[r2SCAN+rVV10] clean Mo(110) surface, F atom (bonded to 3 Mo of the surface) of the adsorbed product of the step WF6 → WF5* + F*, coverage 0.89 per nm² (remark: the product may have lower forms): shortest F–Mo bond length to the surface = 2.13 Å, maximum bond length r_max(F–Mo_surf) = 2.28 Å, vertical position with respect to the top non-H surface atom prior to adsorption = 1.5 Å